Relaxed structures from a DFT study of interstitial N at the threading edge (a-type) dislocation in GaN (P63mc)

They can include metastable forms and reference structures, such as a clean host or a free molecule. Learned potentials proposed many of the starting structures, and made any amorphous part.

The defect in the dipole's cell (Ga340N341, charge -1), relaxed in r2SCAN:
681
Lattice="27.1075 0 -0.0001 1.6682 27.6389 -0.0003 0 0 10.3674" pbc="T T T"
Ga 19.417 0.195 0.004
Ga 16.028 0.36 0.01
Ga 12.635 0.552 0.007
Ga 9.249 0.702 0.003
Ga 21.111 2.897 -0.001
Ga 17.796 2.964 0.003
Ga 14.437 3.124 0.003
Ga 11.03 3.328 0.001
Ga 7.572 3.459 0.001
Ga 19.508 5.648 0
Ga 16.247 5.749 -0.001
Ga 21.162 8.383 0.002
Ga 18.041 8.46 0.004
Ga 14.963 8.61 0.004
Ga 11.962 8.818 0
Ga 19.655 11.204 0.007
Ga 22.722 11.15 0
Ga 16.631 11.369 0.008
Ga 13.641 11.567 0.004
Ga 21.205 13.936 0.007
Ga 18.212 14.128 0.012
Ga 15.226 14.329 0.011
Ga 12.24 14.537 0.006
Ga 9.195 14.645 -0.001
Ga 19.792 16.869 0.021
Ga 16.818 17.093 0.023
Ga 13.807 17.273 0.014
Ga 10.748 17.389 0.006
Ga 18.518 19.839 0.041
Ga 15.462 20.004 0.023
Ga 12.353 20.123 0.011
Ga 9.212 20.175 0.001
Ga 17.381 22.655 0.027
Ga 14.097 22.813 0.013
Ga 10.843 22.898 0.004
Ga 22.742 25.045 0.005
Ga 19.295 25.228 0.021
Ga 15.898 25.428 0.014
Ga 9.227 25.63 0
Ga 12.546 25.579 0.006
N 22.296 21.29 0.135
Ga 20.712 22.453 0.137
Ga 21.427 19.517 0.164
N 24.093 19.505 1.823
N 24.299 8.394 1.946
N 27.415 8.502 1.943
N 3.349 8.718 1.938
N 11.947 8.841 1.938
N 6.183 9.127 1.897
N 9.134 9.216 1.887
N 19.658 11.212 1.948
N 22.72 11.155 1.939
N 25.78 11.226 1.932
N 1.676 11.44 1.932
N 13.644 11.588 1.947
N 4.608 11.76 1.922
N 7.646 11.928 1.92
N 10.708 11.854 1.926
N 21.204 13.938 1.937
N 24.242 13.934 1.918
N 27.226 14.161 1.92
N 3.08 14.448 1.924
N 6.114 14.627 1.929
N 12.25 14.557 1.944
N 9.197 14.66 1.935
N 22.734 16.599 1.891
N 25.685 16.858 1.895
N 1.535 17.16 1.913
N 4.57 17.343 1.928
N 7.655 17.419 1.938
N 10.749 17.399 1.947
N 27.001 19.866 1.886
N 2.947 20.044 1.92
N 6.066 20.147 1.937
N 9.21 20.175 1.948
N 24.752 22.389 1.902
N 28.124 22.639 1.925
N 4.322 22.805 1.94
N 26.203 25.173 1.949
N 2.522 25.379 1.946
N 19.417 0.175 1.973
N 22.765 0.154 1.963
N 16.019 0.344 1.973
N 26.163 0.287 1.957
N 2.473 0.476 1.958
N 12.63 0.527 1.972
N 5.88 0.659 1.968
N 9.245 0.684 1.973
N 17.795 2.946 1.968
N 21.111 2.881 1.963
N 24.427 2.905 1.96
N 0.688 3.032 1.96
N 14.432 3.103 1.969
N 4.106 3.228 1.966
N 11.027 3.298 1.972
N 7.57 3.45 1.982
N 19.506 5.64 1.961
N 22.759 5.614 1.957
N 16.241 5.742 1.964
N 26.03 5.668 1.957
N 2.246 5.814 1.961
N 12.926 5.915 1.967
N 5.658 6.084 1.974
N 9.513 6.191 1.974
N 21.162 8.385 1.951
N 18.038 8.467 1.954
N 14.954 8.626 1.953
N 16.635 11.385 1.953
N 18.217 14.14 1.954
N 15.232 14.35 1.954
N 19.782 16.873 1.958
N 16.814 17.11 1.966
N 13.807 17.289 1.955
N 18.481 19.847 1.978
N 15.441 20.013 1.966
N 12.345 20.127 1.957
N 20.582 22.466 2.04
N 17.33 22.646 1.982
N 14.077 22.805 1.969
N 7.589 22.89 1.951
N 10.836 22.889 1.96
N 22.733 25.013 1.977
N 19.264 25.233 1.984
N 15.883 25.409 1.975
N 5.895 25.544 1.955
N 9.223 25.612 1.963
N 12.539 25.563 1.969
N 21.408 19.553 2.059
Ga 23.008 21.118 2.316
Ga 25.629 18.697 2.523
Ga 26.501 21.651 2.535
Ga 19.442 2.024 2.594
Ga 22.768 2.003 2.589
Ga 26.133 2.124 2.588
Ga 16.079 2.177 2.598
Ga 2.432 2.311 2.591
Ga 12.691 2.367 2.6
Ga 5.868 2.512 2.598
Ga 9.275 2.542 2.6
Ga 21.126 4.722 2.593
Ga 24.404 4.746 2.59
Ga 17.851 4.788 2.595
Ga 0.615 4.865 2.59
Ga 14.54 4.937 2.596
Ga 4.002 5.059 2.598
Ga 11.153 5.137 2.599
Ga 7.545 5.308 2.638
Ga 19.576 7.481 2.597
Ga 22.734 7.453 2.593
Ga 25.893 7.505 2.591
Ga 1.911 7.638 2.592
Ga 16.441 7.58 2.599
Ga 13.354 7.735 2.598
Ga 4.947 7.851 2.596
Ga 10.363 7.942 2.595
Ga 21.175 10.22 2.596
Ga 24.27 10.229 2.59
Ga 18.098 10.306 2.601
Ga 27.344 10.338 2.587
Ga 15.071 10.471 2.6
Ga 3.247 10.559 2.586
Ga 12.081 10.678 2.593
Ga 6.167 10.928 2.589
Ga 9.163 10.996 2.589
Ga 19.662 13.041 2.601
Ga 22.724 12.979 2.588
Ga 25.791 13.053 2.579
Ga 16.664 13.229 2.603
Ga 1.68 13.281 2.578
Ga 13.677 13.431 2.598
Ga 4.641 13.577 2.584
Ga 7.662 13.727 2.59
Ga 10.699 13.662 2.595
Ga 24.271 15.743 2.565
Ga 21.197 15.75 2.593
Ga 18.235 15.98 2.61
Ga 27.243 15.999 2.564
Ga 15.258 16.195 2.606
Ga 3.098 16.28 2.575
Ga 6.128 16.446 2.585
Ga 12.251 16.383 2.6
Ga 9.197 16.478 2.593
Ga 22.745 18.365 2.568
Ga 19.871 18.71 2.649
Ga 1.465 19 2.559
Ga 16.915 18.959 2.615
Ga 13.865 19.124 2.605
Ga 4.529 19.173 2.576
Ga 7.643 19.248 2.587
Ga 10.767 19.229 2.596
Ga 18.948 21.66 2.598
Ga 15.667 21.841 2.6
Ga 2.711 21.863 2.561
Ga 5.975 21.976 2.578
Ga 9.212 22.007 2.589
Ga 12.437 21.959 2.597
Ga 20.923 24.219 2.608
Ga 24.505 24.199 2.556
Ga 17.532 24.469 2.598
Ga 27.964 24.459 2.562
Ga 4.243 24.635 2.576
Ga 14.178 24.637 2.599
Ga 7.572 24.725 2.586
Ga 10.871 24.725 2.594
Ga 22.751 26.885 2.588
Ga 26.155 27.009 2.581
Ga 19.347 27.056 2.596
Ga 2.469 27.209 2.582
Ga 15.955 27.242 2.6
Ga 5.875 27.384 2.587
Ga 12.577 27.406 2.597
Ga 9.234 27.457 2.593
Ga 7.684 8.429 2.719
N 25.659 18.654 4.45
N 23.23 21.181 4.392
N 24.404 4.765 4.548
N 0.612 4.889 4.549
N 19.578 7.48 4.544
N 22.733 7.454 4.541
N 25.888 7.506 4.536
N 1.899 7.631 4.532
N 16.451 7.574 4.544
N 13.38 7.721 4.537
N 4.923 7.829 4.526
N 10.407 7.913 4.522
N 7.696 8.14 4.517
N 21.173 10.21 4.538
N 24.274 10.218 4.531
N 18.093 10.29 4.543
N 27.354 10.322 4.527
N 3.262 10.538 4.526
N 15.069 10.451 4.542
N 12.078 10.658 4.533
N 6.189 10.88 4.509
N 9.155 10.957 4.505
N 19.65 13.02 4.539
N 22.726 12.962 4.526
N 25.807 13.032 4.515
N 16.654 13.207 4.546
N 1.703 13.257 4.518
N 13.665 13.408 4.542
N 4.664 13.549 4.517
N 10.689 13.639 4.527
N 7.669 13.704 4.518
N 21.188 15.723 4.525
N 24.282 15.717 4.494
N 27.263 15.971 4.5
N 3.117 16.256 4.514
N 6.139 16.429 4.523
N 12.243 16.364 4.541
N 9.197 16.463 4.532
N 22.749 18.334 4.479
N 1.478 18.977 4.501
N 4.535 19.161 4.522
N 7.645 19.241 4.534
N 10.766 19.22 4.544
N 26.522 21.659 4.506
N 2.714 21.871 4.524
N 5.976 21.984 4.537
N 9.212 22.013 4.547
N 24.508 24.26 4.534
N 27.967 24.496 4.53
N 4.245 24.661 4.54
N 7.574 24.744 4.548
N 26.16 27.046 4.549
N 2.474 27.247 4.546
N 22.771 2.032 4.554
N 19.44 2.052 4.56
N 16.079 2.207 4.561
N 26.137 2.156 4.55
N 2.436 2.348 4.554
N 12.69 2.397 4.565
N 5.872 2.538 4.567
N 9.274 2.565 4.571
N 21.126 4.738 4.551
N 17.853 4.804 4.554
N 14.548 4.956 4.556
N 4.001 5.089 4.559
N 11.159 5.161 4.563
N 7.558 5.321 4.594
N 18.23 15.961 4.553
N 15.25 16.172 4.551
N 19.867 18.69 4.583
N 16.917 18.935 4.565
N 13.864 19.11 4.554
N 18.91 21.642 4.579
N 15.665 21.839 4.567
N 12.437 21.962 4.557
N 20.948 24.293 4.582
N 17.528 24.498 4.573
N 10.87 24.742 4.556
N 14.176 24.657 4.564
N 22.751 26.923 4.563
N 19.348 27.094 4.565
N 15.952 27.275 4.566
N 5.88 27.414 4.553
N 12.575 27.431 4.564
N 9.235 27.48 4.559
Ga 25.687 16.851 5.14
Ga 24.09 19.54 5.059
Ga 26.978 19.85 5.132
Ga 24.66 22.372 5.071
Ga 28.101 22.655 5.141
Ga 19.417 0.199 5.189
Ga 22.766 0.176 5.177
Ga 26.161 0.313 5.175
Ga 16.022 0.369 5.194
Ga 2.473 0.508 5.178
Ga 12.633 0.554 5.191
Ga 5.881 0.68 5.182
Ga 9.248 0.702 5.187
Ga 21.111 2.897 5.183
Ga 24.428 2.926 5.179
Ga 17.795 2.966 5.186
Ga 0.686 3.059 5.179
Ga 14.435 3.126 5.187
Ga 4.106 3.26 5.181
Ga 11.029 3.329 5.185
Ga 7.572 3.459 5.184
Ga 19.508 5.648 5.184
Ga 22.758 5.623 5.181
Ga 16.247 5.749 5.183
Ga 26.026 5.68 5.177
Ga 2.239 5.827 5.174
Ga 12.936 5.923 5.176
Ga 5.661 6.104 5.172
Ga 9.507 6.226 5.17
Ga 21.162 8.382 5.186
Ga 24.298 8.391 5.182
Ga 18.04 8.459 5.188
Ga 27.413 8.493 5.18
Ga 14.963 8.61 5.188
Ga 3.345 8.7 5.181
Ga 11.962 8.818 5.184
Ga 6.222 9.071 5.166
Ga 9.115 9.162 5.16
Ga 22.722 11.147 5.184
Ga 19.653 11.201 5.191
Ga 25.788 11.216 5.178
Ga 1.688 11.423 5.174
Ga 16.631 11.368 5.192
Ga 13.64 11.567 5.188
Ga 4.631 11.732 5.173
Ga 10.695 11.827 5.18
Ga 7.652 11.905 5.176
Ga 21.202 13.927 5.189
Ga 24.252 13.927 5.173
Ga 18.212 14.126 5.198
Ga 27.241 14.147 5.164
Ga 15.224 14.329 5.195
Ga 3.099 14.428 5.169
Ga 12.24 14.537 5.19
Ga 6.124 14.612 5.177
Ga 9.195 14.645 5.183
Ga 22.742 16.598 5.177
Ga 19.794 16.855 5.218
Ga 1.541 17.143 5.157
Ga 16.816 17.093 5.206
Ga 4.574 17.331 5.171
Ga 13.805 17.272 5.199
Ga 7.656 17.411 5.181
Ga 10.746 17.389 5.19
Ga 21.465 19.485 5.244
Ga 18.503 19.831 5.243
Ga 2.933 20.039 5.16
Ga 15.456 20.002 5.209
Ga 6.061 20.147 5.175
Ga 12.35 20.123 5.196
Ga 9.21 20.174 5.185
Ga 17.337 22.663 5.217
Ga 4.312 22.82 5.165
Ga 14.087 22.814 5.198
Ga 7.587 22.902 5.178
Ga 10.839 22.898 5.188
Ga 22.742 25.044 5.188
Ga 26.19 25.187 5.162
Ga 19.265 25.266 5.213
Ga 2.514 25.406 5.167
Ga 15.89 25.433 5.197
Ga 5.893 25.566 5.176
Ga 9.225 25.629 5.184
Ga 12.543 25.58 5.19
Ga 20.469 22.569 5.306
N 24.142 19.496 7
N 22.765 0.154 7.146
N 26.162 0.284 7.14
N 2.473 0.476 7.142
N 21.111 2.88 7.146
N 24.427 2.905 7.143
N 0.688 3.031 7.143
N 4.106 3.228 7.149
N 19.506 5.641 7.144
N 22.759 5.614 7.141
N 16.241 5.743 7.148
N 26.03 5.668 7.14
N 2.245 5.814 7.145
N 21.162 8.387 7.135
N 24.299 8.395 7.13
N 18.039 8.47 7.138
N 27.415 8.502 7.127
N 14.956 8.629 7.137
N 3.349 8.717 7.121
N 11.948 8.841 7.122
N 6.183 9.127 7.081
N 9.134 9.216 7.071
N 19.659 11.218 7.132
N 22.72 11.158 7.123
N 25.779 11.228 7.117
N 1.677 11.439 7.115
N 16.639 11.391 7.137
N 13.646 11.589 7.13
N 4.608 11.759 7.106
N 7.646 11.928 7.103
N 10.709 11.854 7.11
N 21.207 13.948 7.121
N 24.241 13.942 7.103
N 18.226 14.157 7.139
N 27.228 14.158 7.102
N 3.081 14.447 7.108
N 15.236 14.353 7.138
N 6.115 14.627 7.113
N 12.253 14.557 7.127
N 9.198 14.66 7.119
N 22.736 16.621 7.089
N 25.692 16.848 7.071
N 16.823 17.116 7.147
N 1.537 17.159 7.098
N 4.572 17.343 7.111
N 13.813 17.29 7.14
N 7.657 17.419 7.122
N 10.751 17.4 7.131
N 21.488 19.701 7.126
N 27.018 19.863 7.068
N 2.954 20.046 7.101
N 6.07 20.148 7.12
N 12.351 20.127 7.141
N 9.213 20.175 7.132
N 24.728 22.38 7.066
N 28.128 22.644 7.101
N 4.324 22.807 7.122
N 7.59 22.89 7.134
N 10.838 22.888 7.144
N 26.2 25.162 7.13
N 2.522 25.378 7.129
N 5.896 25.544 7.138
N 9.224 25.612 7.147
N 19.418 0.175 7.156
N 16.021 0.342 7.158
N 12.631 0.527 7.156
N 5.88 0.659 7.151
N 9.245 0.684 7.157
N 17.795 2.946 7.151
N 14.432 3.102 7.153
N 11.027 3.298 7.156
N 7.57 3.45 7.166
N 12.927 5.916 7.151
N 5.658 6.084 7.158
N 9.513 6.191 7.158
N 19.811 16.916 7.151
N 18.502 19.86 7.171
N 15.455 20.013 7.151
N 20.599 22.478 7.153
N 17.341 22.648 7.169
N 14.082 22.803 7.153
N 22.741 25.016 7.16
N 19.267 25.232 7.171
N 15.884 25.409 7.158
N 12.54 25.562 7.153
Ga 27.249 15.991 7.745
Ga 22.749 18.403 7.727
Ga 25.669 18.67 7.703
Ga 1.48 18.998 7.743
Ga 23.313 21.101 7.662
Ga 26.539 21.648 7.7
Ga 2.718 21.863 7.742
Ga 24.51 24.209 7.742
Ga 27.967 24.462 7.747
Ga 19.442 2.025 7.779
Ga 22.769 2.004 7.773
Ga 26.133 2.122 7.771
Ga 16.08 2.177 7.783
Ga 2.432 2.311 7.775
Ga 12.691 2.367 7.784
Ga 5.868 2.512 7.782
Ga 9.275 2.542 7.784
Ga 21.126 4.722 7.777
Ga 24.404 4.746 7.774
Ga 17.851 4.788 7.779
Ga 0.614 4.865 7.774
Ga 14.54 4.937 7.78
Ga 4.002 5.059 7.781
Ga 11.153 5.137 7.782
Ga 7.545 5.308 7.821
Ga 19.576 7.482 7.781
Ga 22.734 7.454 7.777
Ga 25.893 7.506 7.775
Ga 1.911 7.638 7.776
Ga 16.441 7.582 7.783
Ga 13.355 7.736 7.782
Ga 4.947 7.851 7.78
Ga 10.364 7.942 7.778
Ga 21.175 10.223 7.78
Ga 24.27 10.23 7.774
Ga 18.1 10.309 7.785
Ga 27.343 10.339 7.771
Ga 15.074 10.474 7.784
Ga 3.247 10.558 7.77
Ga 12.083 10.679 7.777
Ga 6.168 10.928 7.773
Ga 9.164 10.996 7.773
Ga 19.665 13.047 7.786
Ga 22.725 12.983 7.773
Ga 25.789 13.055 7.763
Ga 16.671 13.238 7.787
Ga 1.681 13.279 7.761
Ga 13.681 13.433 7.782
Ga 4.642 13.576 7.768
Ga 7.663 13.727 7.774
Ga 10.701 13.662 7.779
Ga 21.203 15.759 7.786
Ga 24.273 15.751 7.755
Ga 18.254 16.004 7.795
Ga 15.266 16.198 7.79
Ga 3.101 16.279 7.758
Ga 6.13 16.446 7.769
Ga 12.255 16.384 7.784
Ga 9.199 16.478 7.777
Ga 19.943 18.782 7.811
Ga 16.933 18.96 7.806
Ga 13.874 19.125 7.79
Ga 4.534 19.173 7.76
Ga 7.646 19.248 7.771
Ga 10.771 19.229 7.78
Ga 18.961 21.665 7.813
Ga 15.673 21.84 7.793
Ga 5.977 21.977 7.761
Ga 9.214 22.007 7.773
Ga 12.44 21.959 7.782
Ga 20.946 24.227 7.801
Ga 17.531 24.473 7.791
Ga 4.244 24.635 7.759
Ga 14.179 24.637 7.784
Ga 7.573 24.725 7.77
Ga 10.872 24.725 7.778
Ga 22.753 26.89 7.775
Ga 26.155 27.006 7.761
Ga 19.349 27.056 7.789
Ga 2.47 27.209 7.765
Ga 15.956 27.242 7.785
Ga 5.876 27.384 7.77
Ga 12.578 27.405 7.781
Ga 9.234 27.457 7.777
Ga 7.684 8.429 7.903
N 22.726 18.396 9.644
N 25.696 18.633 9.628
N 23.478 21.24 9.613
N 22.773 2.035 9.738
N 19.44 2.051 9.743
N 16.081 2.202 9.745
N 26.139 2.162 9.733
N 2.437 2.349 9.738
N 12.691 2.396 9.748
N 21.126 4.738 9.735
N 17.853 4.804 9.738
N 24.404 4.767 9.732
N 0.613 4.891 9.732
N 14.548 4.954 9.74
N 4.002 5.09 9.743
N 11.159 5.16 9.747
N 19.579 7.48 9.728
N 22.733 7.455 9.725
N 25.888 7.507 9.72
N 1.899 7.632 9.715
N 16.451 7.574 9.728
N 13.38 7.72 9.721
N 4.923 7.829 9.709
N 10.407 7.912 9.706
N 7.697 8.14 9.7
N 21.173 10.211 9.722
N 24.274 10.219 9.715
N 18.094 10.292 9.726
N 27.353 10.323 9.711
N 3.263 10.537 9.709
N 15.069 10.451 9.726
N 12.078 10.658 9.716
N 6.189 10.88 9.693
N 9.155 10.957 9.689
N 19.654 13.025 9.722
N 22.725 12.966 9.709
N 25.804 13.036 9.699
N 16.655 13.207 9.728
N 1.706 13.253 9.701
N 13.666 13.408 9.725
N 4.665 13.548 9.701
N 10.69 13.639 9.711
N 7.669 13.704 9.702
N 21.193 15.733 9.711
N 24.279 15.731 9.68
N 18.23 15.96 9.734
N 27.273 15.962 9.683
N 15.252 16.172 9.735
N 3.122 16.254 9.698
N 6.141 16.429 9.707
N 12.244 16.364 9.725
N 9.198 16.463 9.715
N 19.885 18.693 9.741
N 16.922 18.934 9.75
N 1.492 18.975 9.685
N 13.867 19.111 9.737
N 4.541 19.161 9.705
N 7.648 19.24 9.718
N 10.768 19.221 9.728
N 26.578 21.662 9.673
N 2.731 21.872 9.706
N 5.982 21.984 9.72
N 9.215 22.013 9.731
N 12.441 21.963 9.741
N 24.537 24.284 9.716
N 27.977 24.5 9.715
N 4.25 24.663 9.723
N 7.576 24.745 9.732
N 10.872 24.742 9.74
N 14.179 24.657 9.748
N 22.757 26.927 9.747
N 26.168 27.061 9.728
N 2.478 27.251 9.729
N 15.954 27.272 9.75
N 5.882 27.415 9.736
N 12.576 27.43 9.748
N 9.236 27.48 9.743
N 5.872 2.539 9.75
N 9.274 2.565 9.754
N 7.558 5.321 9.777
N 18.953 21.655 9.777
N 15.678 21.842 9.755
N 20.967 24.28 9.766
N 17.535 24.498 9.758
N 19.353 27.081 9.754
Ga 6.222 9.071 10.35
Ga 9.116 9.162 10.343
Ga 27.244 14.142 10.35
Ga 22.739 16.642 10.345
Ga 25.702 16.835 10.334
Ga 1.547 17.141 10.341
Ga 24.138 19.468 10.292
Ga 26.998 19.847 10.322
Ga 2.944 20.039 10.347
Ga 24.851 22.449 10.336
Ga 28.136 22.661 10.335
Ga 22.768 0.18 10.362
Ga 26.166 0.322 10.359
Ga 2.475 0.51 10.362
Ga 5.882 0.68 10.366
Ga 24.428 2.928 10.363
Ga 0.688 3.062 10.362
Ga 4.107 3.261 10.364
Ga 22.757 5.623 10.365
Ga 26.026 5.681 10.361
Ga 2.239 5.828 10.358
Ga 12.937 5.922 10.36
Ga 5.662 6.104 10.356
Ga 9.507 6.226 10.353
Ga 24.298 8.392 10.365
Ga 27.412 8.494 10.364
Ga 3.345 8.699 10.364
Ga 25.786 11.219 10.361
Ga 1.689 11.421 10.358
Ga 4.632 11.732 10.357
Ga 10.696 11.827 10.364
Ga 7.652 11.904 10.359
Ga 24.248 13.935 10.356
Ga 3.1 14.427 10.353
Ga 6.125 14.611 10.36
Ga 4.577 17.33 10.356
Ga 7.658 17.411 10.365
Ga 6.065 20.147 10.359
Ga 4.322 22.822 10.351
Ga 7.59 22.902 10.362
Ga 26.207 25.215 10.351
Ga 2.521 25.411 10.353
Ga 5.896 25.568 10.36
